DFT results

TeAsCl (P63mc, No. 186) / HISS / theoretical Eg (direct) 1.938 eV / hole effective mass mh* harmonically averaged over directions 0.733 m0
SrCrO4 (I41/a, No. 88), (001) surface plane, 12.3 Å thick / MS1 / theoretical Eg (direct) 2.808 eV